Computed values

Al2ScYN4 [P2/m], ε_biax = +3.6% in the (001) plane by mBEEF -> atomic volume 11.2 Å³ per atom
KTlSeS [Ima2], +2.25% uniaxial strain along [010] by DFT-r2SCAN -> lattice parameter a 7.016 Å, length of lattice vector b 8.180 Å, unit-cell edge length c 7.941 Å, crystal density 5.167 g/cm^3, average distance from each atom to its closest neighbor 2.814 Å, shortest center-to-vertex distance in the Tl coordination polyhedron 2.585 Å
CdCa4SrTe6 [C2/m] by SCAN (remark: doubtful: it includes the strain energy of another functional's geometry) -> formation energy per atom -1.58 eV/atom
BiNa2CsBr6 [R3], ε_biax = -2.4% in the (0001) plane by DFT-PBEsol -> strain-induced change in total energy 3.014 meV per atom, ⟨σ∥⟩ (tension positive) -0.606 GPa
TiTa2Nb5 [I4/mmm] by WC -> DOS near EF (about ±0.2 eV) 1.613 states/eV per atom
ZrHf3 [Cmmm] by DFT-r2SCAN -> formation energy per atom 0.08 eV/atom
AuCaAs [P-6m2], uniaxial [1-100] strain of +3% by DFT-PBEsol (remark: without LO-TO splitting) -> highest-frequency Γ mode without LO–TO splitting 192 cm⁻¹
In4CdP4S [R3m] by DFT-PBEsol -> formation energy per atom -0.29 eV/atom
InAgCu3 [Cm], P = 5 GPa by DFT-r2SCAN -> lattice parameter a 7.944 Å, length of lattice vector b 4.053 Å, unit-cell edge length c 5.534 Å, crystal density 9.788 g/cm^3, average distance from each atom to its closest neighbor 2.556 Å, shortest center-to-vertex distance in the Cu coordination polyhedron 2.498 Å
NiBa2TeO6 [Fm-3m] by DFT-r2SCAN (remark: not the ground state) -> crystal density 6.931 g/cm^3, lattice parameter a 8.112 Å
Mg3BeSeTeS2 [Cm] by DFT-PBEsol -> direction-averaged optical dielectric constant 5.106, polarization-averaged long-wavelength refractive index 2.260
Zn3CdBe3S7 [R3m] by DFT-PBEsol (remark: without LO-TO splitting) -> highest-frequency Γ mode without LO–TO splitting 632 cm⁻¹